Simulation summary

Compound  Space group  Functional  Result
Ba2LaPd4Sn3  No. 115  DFT-r2SCAN  mean atoms-in-molecules (AIM) charge on Ba 1.25 e; mean atoms-in-molecules (AIM) charge on La 1.36 e; mean atoms-in-molecules (AIM) charge on Pd -0.91 e; mean atoms-in-molecules (AIM) charge on Sn -0.08 e
Ni5Pt4Cu4  I4/m  DFT-r2SCAN  mean atoms-in-molecules (AIM) charge on Ni 0.27 e; mean atoms-in-molecules (AIM) charge on Pt -0.57 e; mean atoms-in-molecules (AIM) charge on Cu 0.22 e
Sn5F12  No. 14  DFT-r2SCAN  mean atoms-in-molecules (AIM) charge on Sn 1.87 e; mean atoms-in-molecules (AIM) charge on F -0.78 e
Co2VO3(PO4)  No. 8  r²SCAN+U  mean atoms-in-molecules (AIM) charge on Co 1.49 e; mean atoms-in-molecules (AIM) charge on V 2.35 e; mean atoms-in-molecules (AIM) charge on P 3.89 e; mean atoms-in-molecules (AIM) charge on O -1.32 e
BaPt2Se3  P41212  r²SCAN+rVV10  mean atoms-in-molecules (AIM) charge on Ba 1.51 e; mean atoms-in-molecules (AIM) charge on Pt -0.09 e; mean atoms-in-molecules (AIM) charge on Se -0.44 e
CaMgNi  Pnma  DFT-r2SCAN  mean atoms-in-molecules (AIM) charge on Ca 1.26 e; mean atoms-in-molecules (AIM) charge on Mg 1.22 e; mean atoms-in-molecules (AIM) charge on Ni -2.48 e
Mn4Co3Pt  No. 47  DFT-r2SCAN  mean atoms-in-molecules (AIM) charge on Mn 0.61 e; mean atoms-in-molecules (AIM) charge on Co -0.40 e; mean atoms-in-molecules (AIM) charge on Pt -1.24 e
CeOsSi3  I4mm  DFT-r2SCAN  mean atoms-in-molecules (AIM) charge on Ce 1.55 e; mean atoms-in-molecules (AIM) charge on Os -2.12 e; mean atoms-in-molecules (AIM) charge on Si 0.19 e
La3Cu9In2  Immm  DFT-r2SCAN  mean atoms-in-molecules (AIM) charge on La 1.43 e; mean atoms-in-molecules (AIM) charge on Cu -0.48 e; mean atoms-in-molecules (AIM) charge on In -0.01 e
Pr3GeO5(PO4)  P21/c  DFT-r2SCAN  mean atoms-in-molecules (AIM) charge on Pr 2.30 e; mean atoms-in-molecules (AIM) charge on Ge 2.42 e; mean atoms-in-molecules (AIM) charge on P 3.88 e; mean atoms-in-molecules (AIM) charge on O -1.46 e
Ni5AlAs2  No. 71  DFT-r2SCAN  mean atoms-in-molecules (AIM) charge on Ni -0.29 e; mean atoms-in-molecules (AIM) charge on Al 1.75 e; mean atoms-in-molecules (AIM) charge on As -0.14 e
C12H12N2O2  C2/c  r²SCAN+rVV10  mean atoms-in-molecules (AIM) charge on C 0.13 e; mean atoms-in-molecules (AIM) charge on H 0.08 e; mean atoms-in-molecules (AIM) charge on O -0.63 e; mean atoms-in-molecules (AIM) charge on N -0.67 e
Ni5Cu  No. 187  DFT-r2SCAN  mean atoms-in-molecules (AIM) charge on Ni -0.01 e; mean atoms-in-molecules (AIM) charge on Cu 0.03 e
MgZn2-type EuMg2  -  DFT-r2SCAN  mean atoms-in-molecules (AIM) charge on Eu 0.92 e; mean atoms-in-molecules (AIM) charge on Mg -0.46 e
NaLiMnO3  C2/m  r²SCAN+U  mean atoms-in-molecules (AIM) charge on Na 0.86 e; mean atoms-in-molecules (AIM) charge on Li 0.90 e; mean atoms-in-molecules (AIM) charge on Mn 1.98 e; mean atoms-in-molecules (AIM) charge on O -1.25 e
Tl2PbNpF8  No. 119  r²SCAN+U  mean atoms-in-molecules (AIM) charge on Tl 0.90 e; mean atoms-in-molecules (AIM) charge on Pb 1.64 e; mean atoms-in-molecules (AIM) charge on Np 2.83 e; mean atoms-in-molecules (AIM) charge on F -0.78 e